| Formula | Space group | System | Functional | Remark | Result |
|---|---|---|---|---|---|
| Hf5Si3 | P63/mcm | Al substituting for Hf (8-fold site), 1 in 20 | PBEsol | - | D(E) averaged from about 0.4 eV below to about 0.4 eV above EF 0.514 states/eV per atom |
| AlB2N2P | P3m1, no. 156 | - | TASK | doubtful: the k-mesh, or the interpolation on it, may be too coarse | D(E) averaged from about 0.4 eV below to about 0.4 eV above EF 0.055 states/eV per atom |
| Zr5Ge3 | Fmmm, no. 69 | neutral interstitial H atom (H_i), supercell of 32 atoms | r2SCAN | - | D(E) averaged from about 0.4 eV below to about 0.4 eV above EF 0.813 states/eV per atom |
| Fe4Pt5 | I4/mmm | - | r2SCAN+rVV10 | - | D(E) averaged from about 0.4 eV below to about 0.4 eV above EF 0.777 states/eV per atom; spin polarization near EF -55.17 %; largest on-site spin moment 3.336 μB |
| PtMg11Sr | C2/m, no. 12 | - | r2SCAN | - | D(E) averaged from about 0.4 eV below to about 0.4 eV above EF 0.464 states/eV per atom |
| C15b Ni5Hf | - | - | PBEsol | - | D(E) averaged from about 0.4 eV below to about 0.4 eV above EF 1.306 states/eV per atom; spin polarization near EF -7.84 %; GH 101.7 GPa; Young's modulus (Voigt–Reuss–Hill average) 263.4 GPa; elastic modulus C11 335.7 GPa; elastic modulus C12 153.8 GPa |
| WNb6CN6 | Cm, no. 8 | P dopant on a N site (PN) (site 3 of 6), 1/12 substitution | HSE06 | - | D(E) averaged from about 0.4 eV below to about 0.4 eV above EF 0.070 states/eV per atom |
| PdBaGeSi2 | I4mm, no. 107 | - | r2SCAN+SOC | - | D(E) averaged from about 0.4 eV below to about 0.4 eV above EF 0.332 states/eV per atom |
| MgMoPt6 | P4/mmm | Al substituting for Mg, 1 in 4 | HSE06 | - | D(E) averaged from about 0.4 eV below to about 0.4 eV above EF 0.477 states/eV per atom |
| Ni2HfSi2 | I4/mmm, no. 139 | As dopant on a Si site (AsSi), 1/18 substitution | BEEF-vdW | - | D(E) averaged from about 0.4 eV below to about 0.4 eV above EF 0.527 states/eV per atom |
| Rh9La2Sr | R-3m, no. 166 | neutral Rh monovacancy (VRh) (site 3 of 3), supercell of 36 atoms | PBEsol | - | D(E) averaged from about 0.4 eV below to about 0.4 eV above EF 1.051 states/eV per atom |
| Fe3Te8 | R-3, no. 148 | Ni dopant on a Fe site (NiFe), 1/9 substitution | optPBE-vdW | - | D(E) averaged from about 0.4 eV below to about 0.4 eV above EF 0.710 states/eV per atom; net magnetic moment of the simulation cell (spin only) 5.098 μB; largest on-site spin moment 0.989 μB |
| Ca5Si2Bi | Fmmm, no. 69 | neutral Ca on the Bi site (CaBi), supercell of 32 atoms | PBEsol | - | D(E) averaged from about 0.4 eV below to about 0.4 eV above EF 0.490 states/eV per atom |
| Ni3In | Pm-3m | Mn substituting for Ni, 4.17% Mn | HISS | doubtful: the run may have ended in a false, metastable or unconverged electronic or spin state | D(E) averaged from about 0.4 eV below to about 0.4 eV above EF 0.302 states/eV per atom; spin polarization near EF -18.25 %; net magnetic moment of the simulation cell (spin only) 11.53 μB |
| Pt2Hf2Se5Te3 | Pm, no. 6 | Sb dopant on a Se site (SbSe) (site 3 of 5), 1/10 substitution | rVV10 | - | D(E) averaged from about 0.4 eV below to about 0.4 eV above EF 0.311 states/eV per atom |
| GaAu2Y3 | P4/mmm, no. 123 | - | r2SCAN | - | D(E) averaged from about 0.4 eV below to about 0.4 eV above EF 0.549 states/eV per atom; GH 36.37 GPa; Young's modulus (Voigt–Reuss–Hill average) 95.37 GPa; elastic modulus C11 125.1 GPa; elastic modulus C12 61.23 GPa; elastic modulus C13 64.96 GPa |
| WMoSn | I4/mmm | - | PBEsol | - | D(E) averaged from about 0.4 eV below to about 0.4 eV above EF 0.403 states/eV per atom |
| CuFe3Sb12 | R-3, no. 148 | neutral Cu on the Sb site (CuSb) (next to 1 Cu, 1 Fe and 2 Sb), supercell of 32 atoms | r2SCAN | doubtful | D(E) averaged from about 0.4 eV below to about 0.4 eV above EF 0.382 states/eV per atom; spin polarization near EF -11.43 %; net magnetic moment of the simulation cell (spin only) 3.486 μB; largest on-site spin moment 2.571 μB |
| Cr3As | Pm-3n | - | PBEsol | - | D(E) averaged from about 0.4 eV below to about 0.4 eV above EF 0.870 states/eV per atom |
| Ta2Nb4CN5 | Pmm2 | Hf substituting for Ta (next to 6 N), 1 in 8 | PBEsol | - | D(E) averaged from about 0.4 eV below to about 0.4 eV above EF 0.341 states/eV per atom |
| SnSi3C2Ge2 | P3m1, no. 156 | neutral Sn monovacancy (VSn) (site 2 of 2), supercell of 48 atoms | HSE06 | - | D(E) averaged from about 0.4 eV below to about 0.4 eV above EF 0.119 states/eV per atom |
| Sn3Sr | R-3m, no. 166 | Zr dopant on a Sr site (ZrSr) (site 1 of 2), 1/8 substitution | PBEsol | - | D(E) averaged from about 0.4 eV below to about 0.4 eV above EF 0.500 states/eV per atom |
| Ga2InN2As | Imm2, no. 44 | neutral Ga monovacancy (VGa) (next to 2 N), supercell of 30 atoms | HSE06 | - | D(E) averaged from about 0.4 eV below to about 0.4 eV above EF 0.076 states/eV per atom |
| CuTlF3 | I4/mcm, no. 140 | - | r2SCAN+SOC | - | D(E) averaged from about 0.4 eV below to about 0.4 eV above EF 0.271 states/eV per atom |